interstitial Ag in organosilicate glass (SiCOH) with CH₂ making up a quarter of the inter-silicon bridges, q = +1, mean over supercells by r²SCAN (remark: the glass is a bond-switching model) -> Bader charge of silver (Ag) at the beginning of the diffusion hop 0.74 e, total magnetization at the starting point of the migration path 0.0 μB, first-neighbor distance of Ag at the starting point of the migration path 2.36 Å, distortion energy of the amorphous matrix in the initial state of migration 0.33 eV
Ta4N3 [I4/mmm], Ag migration by the interstitial mechanism, vacancy-ordered rock-salt structure by r²SCAN -> Bader charge on Ag at the saddle point -0.75 e, m_Ag at the TS 0 μB, transition-state relaxation volume 21.3 Å^3, minimum Ag-Ta distance at the transition state 2.28 Å, minimum Ag-N distance at the transition state 2.56 Å
Ag_Ta in a-Ir₄₅Ta₅₅, averaged over the different sites by r²SCAN (remark: a learned potential made the glass) -> Bader charge on the Ag atom -0.52 e, atomic volume of Ag from Bader analysis 15.9 Å^3, Ag magnetic moment 0 μB, distance between Ag and the closest atom 2.66 Å
dipalladium silicide (Pd₂Si) [P6̄2m, No. 189], substitutional Ag impurity at the Si site (Ag_{Si}), most favorable crystallographically distinct site by r²SCAN -> Bader charge on Ag 0.04 e, local magnetic moment on Ag 0 μB, relaxation volume ΔV_rel 8.3 Å^3, shortest Ag-Pd interatomic distance 2.62 Å, shortest Ag-Si interatomic distance 3.20 Å
interstitial Ag atom in borosilicate glass with a B:Si ratio of 4:15, charge state 0, averaged over the lowest-energy site in each cell by r²SCAN (remark: the glass is a bond-switching model) -> Bader charge on the Ag atom 0.09 e, net magnetic moment (spin) 1 μB
PtAl2 [Fm-3m], Ag migration by the vacancy mechanism, on Al's site, paired with a vacancy of Al by r²SCAN -> Bader charge on Ag in the most stable configuration -0.07 e, local magnetic moment on Ag in the most stable configuration 0 μB, ground-state relaxation volume -0.7 Å^3, minimum Ag-Pt distance in the ground state 2.67 Å, minimum Ag-Al distance in the ground state 2.93 Å